DFT results

Q: What does PBEsol give for SnCd$_{5}$SeTe$_{5}$ (Cm)?
A: The cell volume per atom is 27 Å³ per atom.

Task: estimate the vdW-DF2 result for TaNi7 (C2/m) (spins ferromagnetic) (remark: doubtful: it includes the strain energy of another functional's geometry).
Answer: formation energy from the elements -0.1 eV/atom

Q: What does r2SCAN+rVV10 give for alpha-TiCr$_{2}$?
A: The calculated band-gap energy is 0.0 eV.

Task: estimate the MACE-MPA-0 (machine-learned potential) result for Ge$_{2}$ZrTiO$_{6}$ (Pm).
Answer: lowest zone-centre optic mode frequency (negative when imaginary) 88.14 1/cm